Computed values

Crystal; Method; Result
monoclinic Lu2WO6(001)/tetragonal ZrO2(100) heterointerface; r2SCAN+rVV10 with HSE06 band edges; "ΔE_v (Lu2WO6 relative to ZrO2) -0.05 eV; ΔE_c (Lu2WO6 relative to ZrO2) -1.00 eV"
orthorhombic GaO2H(100)/tetragonal CdZnTe2(001) [zincblende (100)] heterointerface; r2SCAN+rVV10 with HSE06 band edges; "ΔE_v (GaO2H relative to CdZnTe2) -4.14 eV; ΔE_c (GaO2H relative to CdZnTe2) -0.14 eV"
tetragonal Bi2O2Te(101)/orthorhombic CaSO4(100) heterointerface; r2SCAN+rVV10 with HSE06 band edges; ΔE_v (Bi2O2Te relative to CaSO4) 4.46 eV
cubic ZnSe(100)/trigonal BaMg2Sb2(0001) heterointerface; r2SCAN+rVV10 with HSE06 band edges; "ΔE_v (ZnSe relative to BaMg2Sb2) -1.06 eV; ΔE_c (ZnSe relative to BaMg2Sb2) 0.11 eV"
Pnnm FeAs2(010) on P63mc ZnO(11-20); r2SCAN+rVV10 with HSE06 band edges; "ΔE_v (FeAs2 relative to ZnO) 1.60 eV; ΔE_c (FeAs2 relative to ZnO) 0.41 eV"
tetragonal Ba4As2O(001)/tetragonal Zr3GeO8(001) heterointerface; r2SCAN+rVV10 with HSE06 band edges; "ΔE_v (Ba4As2O relative to Zr3GeO8) 4.30 eV; ΔE_c (Ba4As2O relative to Zr3GeO8) -0.28 eV"
cubic Sc2O3(100)/tetragonal PtS(101) heterointerface; r2SCAN+rVV10 with HSE06 band edges; "ΔE_v (Sc2O3 relative to PtS) -2.45 eV; ΔE_c (Sc2O3 relative to PtS) 1.67 eV"
orthorhombic Na2PtO2(010)/tetragonal ThOTe(001) heterointerface; r2SCAN+rVV10 with HSE06 band edges; "ΔE_v (Na2PtO2 relative to ThOTe) -0.04 eV; ΔE_c (Na2PtO2 relative to ThOTe) 2.61 eV"